First-principles data

DFT (r2SCAN) run on Li14Zn12N13 [R3, No. 146] finished: modulus of rigidity = 90 GPa, elastic modulus = 218 GPa